DFT results

[rev-vdW-DF2] cyclo[C(CHCH2)CH(O)CHCHCHCH]* + * → cyclo[C(CHCH)CH(O)CHCHCHCH]* + H* over Ru(10-15) (remark: this method missed its lab check): intrinsic activation energy of the surface step, from the adsorbed reactant = 0.79 eV
[r2SCAN+rVV10//rev-vdW-DF2] CCHCHCCCHO* → CCHCHCCCO* + H* on Mo(111) (remark: the same calculation in rev-vdW-DF2 missed its lab check): intrinsic activation energy of the surface step, from the adsorbed reactant = 0.60 eV
[RPBE//rev-vdW-DF2] elementary step *AlH → *Al + *H on Ir(111) (remark: an earlier saddle may be higher): intrinsic activation energy of the surface step, from the adsorbed reactant = 0.30 eV
[rev-vdW-DF2] surface reaction CH3CH2CH(ads) → CH3CH2C(ads) + H(ads) on C49-TiSi2(021) with Si termination (lattice parameters a < c < b) (remark: this method missed its lab check): intrinsic activation energy of the surface step, from the adsorbed reactant = 0.65 eV
[rev-vdW-DF2] reaction Rh(acac)(CO)2* → Rh(CO)2* + acac* on Rh(111) precovered with 10.2 H per nm², 1.57 nm² cell, acac: acetylacetonate (remark: this method missed its lab check on clean surfaces' barriers; the barrier may be too high, as the path starts above the reactants' lowest state): intrinsic activation energy of the surface step, from the adsorbed reactant = 1.37 eV, E_a,app (from the gas-phase reactant) = -1.54 eV, difference in gas-referenced transition-state energy between the covered and clean surfaces (covered − clean) = 0.77 eV